1. zinc-blende MgO(110), 16.3 Å film: HSE06+D3(BJ) theoretical direct gap Eg,dir 4.708 eV; vs experiment: bulk MgO (rocksalt, Fm-3m): band gap 7.77 eV (300 K)